DFT results

We ran DFT-HSE06 on Co on In's site in InAl7N8 in Cm (an ordered alloy) (remark: this method missed its lab check on levels) and found that its zero phonon line (electron capture at charge 0) is 2.47 eV, its relaxation energy (electron capture at charge 0) is 0.63 eV, its mean phonon energy (electron capture at charge 0) is 89 meV, its lower bound on the Huang Rhys factor (electron capture at charge 0) is 7.0, its classical barrier to nonradiative capture (electron capture at charge 0) is 1.35 eV and its emission peak if radiative (electron capture at charge 0) is 1.84 eV. When interstitial F in the Al(111) subsurface (2.0 fluorine atoms per nm², in the most stable of the sites lying up to 2.15 Å under the surface) is calculated with r2SCAN+rVV10 on rescaled rev-vdW-DF2 geometries (remark: the same calculation in rev-vdW-DF2 missed its lab check on pure metals), the absorption energy (F taken from gaseous HF minus ½ H2, negative if exothermic) is 0.24 eV.